{"formula": "gas-phase dissociative ionization e⁻ + Se(OiPr)2 → Se(OiPr)⁺ + OiPr + 2 e⁻", "xc": "CCSD(T)//ωB97X-D3(BJ)", "remark": "not checked against measurements", "thermochemical threshold energy at 0 K [eV]": 11.03}
{"formula": "gas-phase dissociative ionization e⁻ + HfCl₃(hmds) → HfCl₃⁺ + hmds + 2 e⁻", "case": "hmds: bis(trimethylsilyl)amido", "xc": "ωB97M-V//ωB97X-D3(BJ)", "remark": "not checked against measurements", "thermochemical threshold energy at 0 K [eV]": 12.84}
{"formula": "gas-phase ion-pair formation e⁻ + SeH(NHtBu) → SeH⁻ + NHtBu⁺ (rearranged) + e⁻", "xc": "CCSD(T)//ωB97X-D3(BJ)", "remark": "not checked against measurements", "thermochemical threshold energy at 0 K [eV]": 5.16}
{"formula": "gas-phase dipolar dissociation e⁻ + BF₃(py) → BF₃⁻ + py⁺ + e⁻", "case": "py: pyridine", "xc": "CCSD(T)//ωB97X-D3(BJ)", "remark": "not checked against measurements", "thermochemical threshold energy at 0 K [eV]": 10.83}
{"formula": "gas-phase dissociative electron attachment e⁻ + Ru(MeCp)(NH2) → Ru(NH2) + MeCp⁻", "xc": "CCSD(T)//ωB97X-D3(BJ)", "remark": "not checked against measurements; some of this molecule's thresholds have a large triples correction", "thermochemical threshold energy at 0 K [eV]": 3.26}
{"formula": "gas-phase dissociative electron attachment e⁻ + LaH(NMe2)2 → La(NMe2)2⁻ + H", "xc": "B2GP-PLYP-D3(BJ)//ωB97X-D3(BJ)", "remark": "not checked against measurements", "thermochemical threshold energy at 0 K [eV]": 2.21}
{"formula": "gas-phase dissociative electron attachment e⁻ + ScCl3(OMe2) → ScCl2(OMe2)⁻ (as loosely held pieces) + Cl", "xc": "ωB97M-V//ωB97X-D3(BJ)", "remark": "not checked against measurements", "thermochemical threshold energy at 0 K [eV]": 4.84}
{"formula": "gas-phase dissociative electron attachment e⁻ + Pt(NH2)(acac) → Pt(acac)⁻ + NH2", "case": "acac: acetylacetonato", "xc": "B2GP-PLYP-D3(BJ)//ωB97X-D3(BJ)", "remark": "not checked against measurements", "thermochemical threshold energy at 0 K [eV]": 2.49}
{"formula": "gas-phase dissociative electron attachment e⁻ + FeCp(CO) → Fe(CO) + Cp⁻", "xc": "CCSD(T)//ωB97X-D3(BJ)", "remark": "not checked against measurements; some of this molecule's thresholds have a large triples correction; a ground state's spin is unsure", "thermochemical threshold energy at 0 K [eV]": 2.59}
{"formula": "gas-phase dissociative ionization e⁻ + Co(vtms)(CO)2(NO) → Co(vtms)(CO)2 + NO⁺ + 2 e⁻", "case": "vtms: vinyltrimethylsilane", "xc": "ωB97M-V//ωB97X-D3(BJ)", "remark": "not checked against measurements; spin-contaminated", "thermochemical threshold energy at 0 K [eV]": 10.44}
{"formula": "the gas-phase dissociative ionization e⁻ + MgCp(iPr) → MgCp + iPr⁺ + 2 e⁻", "xc": "CCSD(T)//ωB97X-D3(BJ)", "remark": "not checked against measurements", "thermochemical threshold energy at 0 K [eV]": 9.68}
{"formula": "gas-phase dissociative ionization e⁻ + SeH(NHtBu) → SeH + NHtBu⁺ (rearranged) + 2 e⁻", "xc": "r2SCAN-D4//ωB97X-D3(BJ)", "remark": "not checked against measurements", "thermochemical threshold energy at 0 K [eV]": 7.10}
{"formula": "dissociative electron attachment to MoF₅N(SiMe3)2 in the gas phase yielding the MoF₅⁻ anion and the neutral •N(SiMe3)2 radical", "case": "hmds: bis(trimethylsilyl)amido", "xc": "r2SCAN-D4//ωB97X-D3(BJ)", "remark": "not checked against measurements", "thermochemical threshold energy at 0 K [eV]": -0.21}
{"formula": "gas-phase dissociative ionization e⁻ + PH(NEtMe)2 → PH(NEtMe)⁺ + NEtMe + 2 e⁻", "xc": "CCSD(T)//ωB97X-D3(BJ)", "remark": "not checked against measurements", "thermochemical threshold energy at 0 K [eV]": 9.41}
{"formula": "gas-phase dissociative ionization e⁻ + Sn(MeCp)2 → Sn(MeCp)⁺ + MeCp + 2 e⁻", "xc": "r2SCAN-D4//ωB97X-D3(BJ)", "remark": "not checked against measurements", "thermochemical threshold energy at 0 K [eV]": 7.60}
{"formula": "gas-phase ion-pair formation e⁻ + RuH(iPr-amd)(CO)2 → RuH(iPr-amd)(CO)⁻ + CO⁺ + e⁻", "case": "iPr-amd: N,N'-diisopropylacetamidinato", "xc": "ωB97M-V//ωB97X-D3(BJ)", "remark": "not checked against measurements", "thermochemical threshold energy at 0 K [eV]": 14.85}
{"formula": "polar dissociation of an isolated Cr(C₆H₆)(CO)₃ molecule to Cr(C₆H₆)(CO)₂⁻ and CO⁺ by electron impact", "xc": "r2SCAN-D4//ωB97X-D3(BJ)", "remark": "not checked against measurements; the double hybrid and the other functionals disagree", "thermochemical threshold energy at 0 K [eV]": 14.82}
{"formula": "gas-phase e⁻ + MoCl₅(C5H5N) → MoCl₅ + [C5H5N]⁺ + 2 e⁻", "case": "py: pyridine", "xc": "ωB97M-V//ωB97X-D3(BJ)", "remark": "not checked against measurements", "thermochemical threshold energy at 0 K [eV]": 10.23}
{"formula": "dissociative ionization channel NbCl₅(thf) + e⁻ → NbCl₄(thf)⁺ + Cl + 2 e⁻ in the gas phase", "case": "thf: tetrahydrofuran", "xc": "r2SCAN-D4//ωB97X-D3(BJ)", "remark": "not checked against measurements", "thermochemical threshold energy at 0 K [eV]": 10.00}
{"formula": "gas-phase dissociative ionization e⁻ + InMe2(NC4H8) → InMe2 + NC4H8⁺ (rearranged) + 2 e⁻", "case": "ligand: pyrrolidino", "xc": "CCSD(T)//ωB97X-D3(BJ)", "remark": "not checked against measurements", "thermochemical threshold energy at 0 K [eV]": 8.00}
{"formula": "gas-phase dissociative electron attachment e⁻ + VH(NHMe)3 → VH(NHMe)2⁻ + NHMe", "xc": "r2SCAN-D4//ωB97X-D3(BJ)", "remark": "not checked against measurements", "thermochemical threshold energy at 0 K [eV]": 2.67}
{"formula": "gas-phase ion-pair formation e⁻ + MoCl4(NMe2) → MoCl4⁻ + NMe2⁺ (rearranged) + e⁻", "xc": "B2GP-PLYP-D3(BJ)//ωB97X-D3(BJ)", "remark": "not checked against measurements; spin-contaminated", "thermochemical threshold energy at 0 K [eV]": 4.95}
{"formula": "gas-phase dissociative ionization e⁻ + ScCl2(OSiMe3) → ScCl2 + OSiMe3⁺ (rearranged) + 2 e⁻", "xc": "ωB97M-V//ωB97X-D3(BJ)", "remark": "not checked against measurements; unsure, as CCSD(T) disagrees", "thermochemical threshold energy at 0 K [eV]": 11.70}
{"formula": "the gas-phase ion-pair formation e⁻ + SbH2(OtBu) → SbH(OtBu)⁺ + H⁻ + e⁻", "xc": "r2SCAN-D4//ωB97X-D3(BJ)", "remark": "not checked against measurements", "thermochemical threshold energy at 0 K [eV]": 9.38}
{"formula": "gas-phase ion-pair formation e⁻ + MoO2(NH2)(iPr-amd) → MoO2(NH2)⁻ + iPr-amd⁺ (rearranged) + e⁻", "case": "iPr-amd: N,N'-diisopropylacetamidinato", "xc": "ωB97M-V//ωB97X-D3(BJ)", "remark": "not checked against measurements; far from the other functionals", "thermochemical threshold energy at 0 K [eV]": 7.53}
{"formula": "the gas-phase ion-pair formation e⁻ + Fe(cod) → Fe⁻ + cod⁺ + e⁻", "case": "cod: 1,5-cyclooctadiene", "xc": "ωB97M-V//ωB97X-D3(BJ)", "remark": "not checked against measurements; spin-contaminated", "thermochemical threshold energy at 0 K [eV]": 9.08}
{"formula": "the gas-phase dissociative electron attachment e⁻ + LaCl3(NMe3) → LaCl2(NMe3) + Cl⁻", "xc": "r2SCAN-D4//ωB97X-D3(BJ)", "remark": "not checked against measurements", "thermochemical threshold energy at 0 K [eV]": 2.02}
{"formula": "dissociative electron ionisation of an isolated Fe(CO)₃(PF₃) molecule into Fe(CO)₂(PF₃)⁺, neutral CO and 2 outgoing electrons", "xc": "ωB97M-V//ωB97X-D3(BJ)", "remark": "not checked against measurements; far from the other functionals; a ground state's spin is unsure", "thermochemical threshold energy at 0 K [eV]": 8.01}
{"formula": "the gas-phase ion-pair formation e⁻ + Fe(dmbd)(CO)3 → Fe(dmbd)(CO)2⁻ + CO⁺ + e⁻", "case": "dmbd: 2,3-dimethylbutadiene", "xc": "B2GP-PLYP-D3(BJ)//ωB97X-D3(BJ)", "remark": "not checked against measurements; the double hybrid and the other functionals disagree; spin-contaminated", "thermochemical threshold energy at 0 K [eV]": 15.67}
{"formula": "dissociative ionization of isolated Mg(OH)(Me-amd) by electron impact, forming the Mg(OH)⁺ ion, a neutral Me-amd fragment and 2 electrons", "case": "Me-amd: N,N'-dimethylacetamidinato", "xc": "CCSD(T)//ωB97X-D3(BJ)", "remark": "not checked against measurements", "thermochemical threshold energy at 0 K [eV]": 11.81}
{"formula": "the gas-phase dissociative ionization e⁻ + YCl3(OMe2) → YCl2(OMe2) + Cl⁺ + 2 e⁻", "xc": "CCSD(T)//ωB97X-D3(BJ)", "remark": "not checked against measurements", "thermochemical threshold energy at 0 K [eV]": 18.55}
{"formula": "the gas-phase dissociative electron attachment e⁻ + TiCl4(CO) → TiCl4⁻ + CO", "xc": "CCSD(T)//ωB97X-D3(BJ)", "remark": "not checked against measurements; some of this molecule's thresholds have a large triples correction", "thermochemical threshold energy at 0 K [eV]": -2.74}